{"compound": "NbKS2", "space_group": "P6_3/mmc", "method": "PET-OMat-S+D3(BJ) (machine-learned potential)", "Tr(κL)/3 at 300 K [W m-1 K-1]": 13.84, "basal-plane (⊥ c) lattice thermal conductivity at T = 300 K [W m-1 K-1]": 17.44, "c-axis κ_lat at 300 K [W m-1 K-1]": 6.638, "Tr(κL)/3 at 300 K with zero isotopic mass variance [W m-1 K-1]": 14.19}
{"compound": "Zn3CdS3Te", "space_group": "Cm", "method": "PET-OMAD-S (machine-learned potential)", "lowest q = 0 optical phonon frequency ν_opt (minus sign if imaginary) [cm⁻¹]": 35.29}
{"compound": "Heusler AlCo2Ta", "system": "ε_biax = -2.25% in the (001) plane, all other strains zero", "method": "SevenNet-0 (machine-learned potential)", "lowest q = 0 optical phonon frequency ν_opt (minus sign if imaginary) [cm⁻¹]": 84.25}
{"compound": "CeTeH", "space_group": "P6_3/mmc", "method": "DFT-PBEsol", "mass density [g/cm^3]": 7.284, "mean nearest-neighbour distance [Å]": 2.626, "lattice parameter a [Å]": 4.074, "c [Å]": 8.525, "average nearest-neighbor distance at the 12-coordinate Te site [Å]": 3.174}
{"compound": "Bi3AlGa2", "space_group": "Pmm2", "system": "same cell size and shape as Ga2AlSb3", "method": "DFT (r2SCAN)", "computed energy gap [eV]": 0.00}
{"compound": "VPd7", "space_group": "I4/mmm", "system": "+2% uniaxial strain along [110]", "method": "DFT (r2SCAN)", "lowest q = 0 optical phonon frequency ν_opt (minus sign if imaginary) [cm⁻¹]": 88.72}
{"compound": "Y2SiSe", "space_group": "P4/mmm", "system": "on the lattice of Sc2SiSe", "method": "hybrid DFT (HSE06)", "density of electronic states g(E) within roughly 0.2 eV on either side of the Fermi level [states/eV per atom]": 0.155, "avg. Fermi velocity vF [10⁵ m/s]": 7.316}
{"compound": "Sc2LaNO2", "space_group": "P-3m1", "method": "DFT-PBEsol", "remark": "without LO-TO splitting", "top zone-centre optical mode [cm⁻¹]": 549}
{"compound": "HfVPtS6", "space_group": "P3m1", "method": "hybrid DFT (HSE06)", "remark": "doubtful: it includes the strain energy of another functional's geometry", "E_f [eV per atom]": -1.03}
{"compound": "SnInAg", "space_group": "P2/m", "method": "PET-MAD-S 1.6 (machine-learned potential)", "E_f [eV per atom]": 0.04}
{"compound": "CaLaAgCu", "space_group": "F-43m", "method": "r2SCAN+D3(BJ)", "density of electronic states g(E) within roughly 0.2 eV on either side of the Fermi level [states/eV per atom]": 0.724, "avg. Fermi velocity vF [10⁵ m/s]": 4.467}
{"compound": "NiCuAl", "space_group": "Cmcm", "system": "+1.2% biaxial strain in the (010) plane", "method": "hybrid DFT (HSE06)", "density of electronic states g(E) within roughly 0.2 eV on either side of the Fermi level [states/eV per atom]": 0.216, "total energy per atom referenced to zero strain [meV/atom]": 2.926, "average in-plane stress (tensile positive) [GPa]": 3.294}
{"compound": "Ge3Si4", "space_group": "R-3m", "method": "PET-MAD-S 1.6 (machine-learned potential)", "atomic volume [Å3/atom]": 21.2}
{"compound": "Cd2Mg3S3Se2", "space_group": "R3m", "method": "MS0", "E_f [eV per atom]": -1.17}
{"compound": "VTa5", "space_group": "P-3m1", "method": "DFT-PBEsol", "lowest q = 0 optical phonon frequency ν_opt (minus sign if imaginary) [cm⁻¹]": 88.58}
{"compound": "BaSrZn2SiGa", "space_group": "P3m1", "system": "same cell size and shape as BaSrZn2SiSn", "method": "DFT (r2SCAN)", "density of electronic states g(E) within roughly 0.2 eV on either side of the Fermi level [states/eV per atom]": 0.628, "directionally averaged resistivity–mean free path product [10⁻¹⁶ Ω m²]": 24.32, "product of resistivity and electron mean free path in the ab plane [10⁻¹⁶ Ω m²]": 18.82}